Calculated properties

With r²SCAN+rVV10, we obtain for CuPt3O8 in R-3m (temp. 600 K) (remark: metallic, and in good metals electrons carry most of the heat; the lattice part leaves out scattering by electrons, so may be too high) a lattice thermal conductivity (a) of 26 W/(m K), a lattice thermal conductivity (b) of 26 W/(m K) and a lattice thermal conductivity (c) of 2.2 W/(m K).